{"compound": "c-BN", "system": "S-C pair (SN–CN), charge +1, spin 1/2, about Cs symmetry, nucleus: B with 3 N at 1.54 to 1.55 Å and 1 C at 1.70 Å, 1.7 Å from the atom with the most spin", "method": "HSE06", "remark": "in a test radical the isotropic part was over 25% off the all-electron value", "A(¹¹B) principal value (smallest in magnitude) [MHz]": 9.15, "middle ¹¹B hyperfine tensor eigenvalue (ordered by magnitude) [MHz]": 9.20, "largest-magnitude principal value of the ¹¹B hyperfine tensor [MHz]": 52.6, "core contribution to A_iso(¹¹B) [MHz]": -14.7}